Calculated properties

When the (010) surface of IrAg2Zn8 (Immm) (10.1 Å film) is calculated with r2SCAN, the E_surf is 1.09 J/m^2.

We ran BEEF-vdW on the NiCo5Mn6(001) surface (Immm, orthorhombic) (12.0 Å film) (remark: doubtful: it includes the strain energy of another functional's geometry) and found that its E_surf is 2.48 J/m^2.

When the Al4CdSb4S(11-20) surface (R3m, rhombohedral) (6.5 Å film) is calculated with SevenNet-0 (machine-learned potential), the E_surf is 0.39 J/m^2.

We ran PBEsol on the K3Sb2(110) surface (C2/c, monoclinic) (6.4 Å film) and found that its E_surf is 0.17 J/m^2.

We ran HSE06 on the Ga4NiPd2Ca(10-10) surface (R-3m, rhombohedral) (3.6 Å film) (remark: doubtful: it includes the strain energy of another functional's geometry) and found that its E_surf is 1.20 J/m^2.

When the SnPb4Te5(001) surface (I4/mmm, tetragonal) (16.0 Å film) is calculated with HSEsol (remark: doubtful: it includes the strain energy of another functional's geometry), the E_surf is 0.24 J/m^2.

We ran LDA on the Sn2PbSSe2(110) surface (I4/mmm, tetragonal) (11.8 Å film) (remark: doubtful: it includes the strain energy of another functional's geometry) and found that its E_surf is 0.37 J/m^2.

When the (110) surface of Au3Cu2 (I4/mmm) (8.0 Å film) is calculated with WC (remark: doubtful: it includes the strain energy of another functional's geometry), the E_surf is 1.65 J/m^2. Measurements on Cu0.4Au0.6 (alloy) find a mean surface energy of 0.91 J/m² (1123 K).